## Gd6NiTe2 [P-62m, no. 189]
r2SCAN+rVV10 results
rms displacement along one axis at 0 K (Gd): 0.037 Å
rms displacement along one axis at 0 K (Ni): 0.054 Å
rms displacement along one axis at 0 K (Te): 0.037 Å

## Nd2Cu2Cd [Cmmm, no. 65]
r2SCAN results
formation energy: -0.3 eV/atom

## SrMnSbF [P4/nmm, no. 129]
r2SCAN results
rms displacement along one axis at 298 K (Sr): 0.101 Å
rms displacement along one axis at 298 K (Mn): 0.103 Å
rms displacement along one axis at 298 K (Sb): 0.096 Å
rms displacement along one axis at 298 K (F): 0.108 Å

## ordered MoSe1.5S0.5 [P3m1, no. 156]
r2SCAN+rVV10 and r2SCAN results
remark: signs depend on the cell's orientation
piezoelectric strain coefficient (d15): 1.7 pC/N
piezoelectric strain coefficient (d22): 0.0 pC/N
piezoelectric strain coefficient (d31): -0.1 pC/N
piezoelectric strain coefficient (d33): 2.9 pC/N